Formula & Space group & Case & Functional & Remark & Result \\
\hline
alpha-gallium sesquioxide & - & As_O, As relaxed into a vacancy–As_i-like complex with q = +5, phonon–electron scattering omitted, directional avg. & r2SCAN + T-matrix and Boltzmann transport & this method missed its lab check on dopants that give free carriers; the defect's scattering is probably a little low; rough, as a distortion around the defect is nearly unstable & threshold defect concentration (lowering the lattice thermal conductivity at 300 K by 10%) 8.7e+18 cm⁻³; threshold defect concentration (lowering the lattice thermal conductivity at 300 K by 50%) 1.3e+20 cm⁻³ \\
α-Al2O3 & R-3c & Bi on Al's site, charge +2, no free-carrier scattering, averaged over directions & r2SCAN + T-matrix and Boltzmann transport & this method missed its lab check on dopants that give free carriers; the defect's scattering is probably a little low; may not be converged in the phonon mesh & threshold defect concentration (lowering the lattice thermal conductivity at 300 K by 10%) 1.1e+19 cm⁻³; threshold defect concentration (lowering the lattice thermal conductivity at 300 K by 50%) 2e+20 cm⁻³ \\
zinc-blende GaSb & F-43m & S on Sb's site, charge +1, no free-carrier scattering & PBEsol (partly with r2SCAN force constants) + T-matrix and Boltzmann transport & the same calculation in r2SCAN missed its lab check on dopants that give free carriers; the defect's scattering is probably a little low; the host's gap nearly or wholly closes in this functional & threshold defect concentration (lowering the lattice thermal conductivity at 300 K by 10%) 2.3e+19 cm⁻³; threshold defect concentration (lowering the lattice thermal conductivity at 300 K by 50%) 3.4e+20 cm⁻³ \\
indium monoarsenide (InAs) & - & Cd_In, defects of charge -1, ignoring scattering from mobile carriers & r2SCAN + T-matrix and Boltzmann transport & this method missed its lab check on dopants that give free carriers; the defect's scattering is probably a little low; the host's gap nearly or wholly closes in this functional & threshold defect concentration (lowering the lattice thermal conductivity at 300 K by 10%) 4.2e+19 cm⁻³ \\
3C-SiC & F-43m & Fe on Si's site, charge +2, 2 unpaired electrons, no free-carrier scattering & r2SCAN + T-matrix and Boltzmann transport & this method missed its lab check on dopants that give free carriers; the defect's scattering is probably a little low; leaves out scattering by the defect's spin or reorientation; may not be converged in the phonon mesh & threshold defect concentration (lowering the lattice thermal conductivity at 300 K by 10%) 5.9e+18 cm⁻³; threshold defect concentration (lowering the lattice thermal conductivity at 300 K by 50%) 1.2e+20 cm⁻³ \\
baddeleyite (zirconium(IV) oxide) & - & Sb_Zr, q = +1, w/o free-carrier scattering, directional avg. & HSE06 (partly with r2SCAN force constants) + T-matrix and Boltzmann transport & the same calculation in r2SCAN missed its lab check on dopants that give free carriers; the defect's scattering is probably a little low; the host's anharmonic force constants fit less well than usual & threshold defect concentration (lowering the lattice thermal conductivity at 300 K by 10%) 7.8e+19 cm⁻³ \\
MgO & Fm-3m & interstitial Cu, charge +2, 1 unpaired electron, no free-carrier scattering & HSE06 (partly with r2SCAN force constants) + T-matrix and Boltzmann transport & the same calculation in r2SCAN missed its lab check on dopants that give free carriers; the defect's scattering is probably a little low; leaves out scattering by the defect's spin or reorientation; may not be converged in the phonon mesh; rough, as an atom is too loosely held to be harmonic & threshold defect concentration (lowering the lattice thermal conductivity at 300 K by 10%) 7.2e+18 cm⁻³; threshold defect concentration (lowering the lattice thermal conductivity at 300 K by 50%) 1.1e+20 cm⁻³ \\
diamond (carbon) & - & Ni_C, defects of charge +2, ignoring scattering from mobile carriers & r2SCAN + T-matrix and Boltzmann transport & this method missed its lab check on dopants that give free carriers & threshold defect concentration (lowering the lattice thermal conductivity at 300 K by 10%) 1.6e+18 cm⁻³; threshold defect concentration (lowering the lattice thermal conductivity at 300 K by 50%) 2.5e+19 cm⁻³ \\